Calculated properties

At the DFT-PBEsol level, Zr5Co (#123) (shear strain of +3% between the [100] and [001] directions) shows a calculated band gap of 0.0 eV. According to GFN1-xTB (tight binding), AlB4N5 (#119) (+1% strain applied along the [110] axis) has an energy relative to the unstrained cell of 0.987 meV/atom and a uniaxial stress, positive in tension of 4.600 GPa.